{"compound": "NiAs", "space_group": "Cm", "system": "As-site Sb (Sb_As) (site 2 of 2), 1 out of 18", "method": "PBEsol", "average DOS within approximately ±0.4 eV of the Fermi level [states/eV per atom]": 0.536}
{"compound": "ZnSnAs2", "space_group": "R3m", "method": "PBE", "average DOS within approximately ±0.4 eV of the Fermi level [states/eV per atom]": 0.109}
{"compound": "Pd3Cu3In2", "space_group": "Pmm2", "system": "Cu-site Au (Au_Cu) (site 3 of 3), doped with 16.7% gold", "method": "LDA", "average DOS within approximately ±0.4 eV of the Fermi level [states/eV per atom]": 0.324}
{"compound": "SrHfNi2Bi2", "space_group": "R3m", "method": "PBEsol", "average DOS within approximately ±0.4 eV of the Fermi level [states/eV per atom]": 0.239}
{"compound": "GeSSe", "space_group": "P3m1", "system": "neutral vacancy on the Se sublattice (V_Se) (site 1 of 2), 24-site supercell", "method": "LDA", "average DOS within approximately ±0.4 eV of the Fermi level [states/eV per atom]": 0.243}
{"compound": "Pt3TeS3Se2", "space_group": "Cm", "method": "PBE", "remark": "doubtful", "average DOS within approximately ±0.4 eV of the Fermi level [states/eV per atom]": 0.225}
{"compound": "ordered Zn0.75Cd0.25O", "space_group": "Pm-3m", "method": "PBEsol", "average DOS within approximately ±0.4 eV of the Fermi level [states/eV per atom]": 0.032}
{"compound": "MnPTe3", "system": "sheet", "method": "PBE", "remark": "doubtful", "average DOS within approximately ±0.4 eV of the Fermi level [states/eV per atom]": 0.487}
{"compound": "ordered Sn0.3Si0.2Ge0.5", "space_group": "R3m", "system": "Ge-site As (As_Ge) (site 2 of 5), doped with 6.67% arsenic", "method": "PBEsol", "average DOS within approximately ±0.4 eV of the Fermi level [states/eV per atom]": 0.138}
{"compound": "PdSe2", "space_group": "Pa-3", "system": "Te substituting for Se, 1 in 16", "method": "LDA", "average DOS within approximately ±0.4 eV of the Fermi level [states/eV per atom]": 0.565}
{"compound": "AuCr2GaO4", "space_group": "C2/m", "system": "Cr-site Rh (Rh_Cr), -1% biaxial strain in the (001) plane (indexed on the ordered cell), 25% Rh doping", "method": "r2SCAN", "remark": "not the ground state", "average DOS within approximately ±0.4 eV of the Fermi level [states/eV per atom]": 0.115, "electron spin polarization in an energy window around E_F [%]": 17.49, "total spin magnetic moment of the cell [μ_B]": 8.824, "largest on-site spin moment [μ_B]": 2.359}
{"compound": "MoSiC2", "space_group": "P63mc", "method": "PBEsol", "average DOS within approximately ±0.4 eV of the Fermi level [states/eV per atom]": 0.453}
{"compound": "Ga2Al2N3P", "space_group": "Cm", "system": "neutral vacancy on the N sublattice (V_N) (site 3 of 3), 32-site supercell", "method": "LDA", "remark": "doubtful", "average DOS within approximately ±0.4 eV of the Fermi level [states/eV per atom]": 0.101}
{"compound": "HfMo2", "space_group": "Fd-3m", "method": "r2SCAN", "average DOS within approximately ±0.4 eV of the Fermi level [states/eV per atom]": 0.512}
{"compound": "TiVO4", "space_group": "P-421m", "method": "PBEsol", "average DOS within approximately ±0.4 eV of the Fermi level [states/eV per atom]": 0.404, "electron spin polarization in an energy window around E_F [%]": 79.18, "largest on-site spin moment [μ_B]": 0.925}
{"compound": "VSe", "space_group": "P63/mmc", "system": "(11-20) surface, 7.3 Å film", "method": "WC", "remark": "not the ground state", "average DOS within approximately ±0.4 eV of the Fermi level [states/eV per atom]": 1.065, "electron spin polarization in an energy window around E_F [%]": 42.47, "largest on-site spin moment [μ_B]": 1.794}
{"compound": "TiWAl6", "space_group": "Cmmm", "system": "neutral vacancy on the Al sublattice (V_Al) (site 3 of 3), 32-site supercell", "method": "optB88-vdW", "average DOS within approximately ±0.4 eV of the Fermi level [states/eV per atom]": 0.363}
{"compound": "CuAu7", "space_group": "Fm-3m", "system": "neutral N interstitial (N_i), 32-site supercell", "method": "r2SCAN", "average DOS within approximately ±0.4 eV of the Fermi level [states/eV per atom]": 0.328}
{"compound": "LaMn2Ir2As12", "space_group": "C2/m", "method": "r2SCAN", "average DOS within approximately ±0.4 eV of the Fermi level [states/eV per atom]": 0.231, "electron spin polarization in an energy window around E_F [%]": -88.07, "largest on-site spin moment [μ_B]": 1.098}
{"compound": "ordered Zr0.5Ti0.5Te2", "space_group": "P2/m", "system": "Ti-site Al (Al_Ti), 1 out of 4", "method": "PBE", "average DOS within approximately ±0.4 eV of the Fermi level [states/eV per atom]": 0.408}
{"compound": "ordered Hf0.25Zr0.75", "space_group": "P63/mmc", "system": "Zr-site Na (Na_Zr), doped with 8.33% sodium", "method": "PBEsol", "average DOS within approximately ±0.4 eV of the Fermi level [states/eV per atom]": 1.007}
{"compound": "RhCuAl4", "space_group": "I422", "system": "Rh-site Au (Au_Rh), 1 out of 4", "method": "revTPSS", "average DOS within approximately ±0.4 eV of the Fermi level [states/eV per atom]": 0.405}
{"compound": "PtCu2", "space_group": "I4/mmm", "system": "neutral Pt on the Cu site (Pt_Cu), 27-site supercell", "method": "PBEsol", "average DOS within approximately ±0.4 eV of the Fermi level [states/eV per atom]": 0.508}
{"compound": "Ni", "space_group": "Fm-3m", "system": "Ag substituting for Ni, 1 in 27", "method": "PBE", "average DOS within approximately ±0.4 eV of the Fermi level [states/eV per atom]": 1.535, "electron spin polarization in an energy window around E_F [%]": -69.02, "total spin magnetic moment of the cell [μ_B]": 16.49, "largest on-site spin moment [μ_B]": 0.662}